HSE predicts that C4H12B10O4 [P-1, no. 2] has a calculated smallest valence-to-conduction band separation at the same k-point of 6.16 eV and a calculated band gap with SOC of 6.16 eV.
r²SCAN gives ScCuAgGa [F-43m, no. 216] a D(EF) of 0.34 per eV per atom.
GW (G0W0@r²SCAN) gives Sr4CoTaO8 [Cmmm, no. 65] a calculated bandgap of 3.05 eV.
r²SCAN gives Y2CrO6 [I-42m, no. 121] a B/G ratio of 5.14, a vl of 6.15 km/s, a transverse wave speed cT of 2.42 km/s, a mean sound velocity vm of 2.74 km/s, a Debye temperature of 342 K and a κ_min of 1.1 W m-1 K-1.
r²SCAN predicts that Ti4ZnC3 [P63/mmc] has a C11 of 391 GPa, a C12 of 95.8 GPa, a C13 of 71.7 GPa, a C33 of 296 GPa and a C44 of 88.0 GPa.
r²SCAN gives Ni8GeP2 [Immm, no. 71] a volume per atom of 10.9 Å³ per atom.
r²SCAN shifted to the HSE06 gap predicts that NaAgGaF6 [P42nm] has a refractive index n (λ → ∞) of 1.59, an ε∞ of 2.52, an index of refraction n for 589 nm light of 1.66, a Δn(λ → ∞) of 0.079, a birefringence at 589 nm of 0.130 and a photon energy at which the direct absorption coefficient reaches 1 μm⁻¹ of 2.48 eV.
r²SCAN+U gives Fe2InSnO6 [P1, no. 1] a Fe 3d electron count per atom (filled states) of 5.9, a centroid of the occupied Fe 3d PDOS (E_VBM = 0) of -5.13 eV, an In 5s electron count per atom (filled states) of 0.5, a centroid of the occupied In 5s PDOS (E_VBM = 0) of -6.68 eV, an In 5p electron count per atom (filled states) of 0.7 and a centroid of the occupied In 5p PDOS (E_VBM = 0) of -5.16 eV.
r²SCAN predicts that CaYIn4 [Pmmm] has an E_f of -0.51 eV per atom.
r²SCAN+U gives Na2Cu(CO3)(SO4) [P21/m] a volume per atom of 12.7 Å³ per atom.
In the lab, CaF2 (fluorite) shows a refractive index of 1.434 (single crystal, average index). In the lab, CaF2 (fluorite, Fm-3m) shows a refractive index of 1.4339 (at 589 nm). r²SCAN shifted to the HSE06 gap predicts that CaF2 [P-62m] has a refractive index for 589 nm light polarised normal to the c axis of 1.52 and an index of refraction for c-polarized light (589 nm) of 1.51.
r²SCAN+rVV10 shifted to the HSE06 gap gives C9H8N3O5SV [P21/m, no. 11] a refractive index at 589 nm for light polarized nearly perpendicular to the ab plane of 3.49, a refractive index n along [010] at λ = 589 nm of 1.76 and an index of refraction at 9° to the a-axis for a wavelength of 589 nm of 2.11.